Simulation summary

At the LAK level, ordered ZrGe0.5Si0.5O4 in I-4 shows a computed band gap of 4.88 eV.